orthorhombic TaMn2AlB4 (Pmmm, #47) by PBEsol → electronic DOS in a window of about ±0.2 eV centered on the Fermi energy 0.530 states/eV per atom, electron spin polarization in an energy window around EF 39.40 %, Hill shear modulus 169.0 GPa, modulus of elasticity (Hill average) 406.9 GPa, maximum site-projected spin moment 0.906 Bohr magnetons, ν (Hill average) 0.204
orthorhombic Ba2Ru4As3P (Amm2, #38) by HSE06 → electronic DOS in a window of about ±0.2 eV centered on the Fermi energy 0.245 states/eV per atom
2H-LiTaS2 (P63/mmc) by optB88-vdW → ΔEf -1.5 eV per atom
trigonal Li2Ta2Se3S (P3m1, #156) by optB88-vdW (remark: doubtful: it includes the strain energy of another functional's geometry) → ΔEf -1.1 eV per atom
L10 CoPt (P4/mmm, #123), -2.25% biaxial strain in the (001) plane by r²SCAN (remark: doubtful) → E(ε) − E(0) 18.51 meV/atom
cubic TiMnIrGe (F-43m, #216) by HISS → softest optical mode frequency at q = 0 (negative if unstable) 209.3 cm⁻¹
trigonal Na2Nb2Se3O (P3m1, #156) by PBEsol+DMFT → long-time d-shell moment in the paramagnet (maximum over sites) 0.074 Bohr magnetons, largest instantaneous d-shell moment m_inst 1.683 Bohr magnetons
bismuth iridate pyrochlore, +0.8% uniaxial strain along [111] by r²SCAN → mean atomic volume 13 A^3/atom